Calculated properties

[PBEsol] CsRbHCl [R3m], -0.8% biaxial strain in the (0001) plane (remark: without LO-TO splitting): highest Γ-point phonon frequency = 558 cm^-1
[LDA] Zr₂N₂Te [P6₃/mmc], +2% (0001) biaxial strain, out-of-plane dimension fixed: DOS near E_F (about ±0.2 eV) = 0.121 states/eV per atom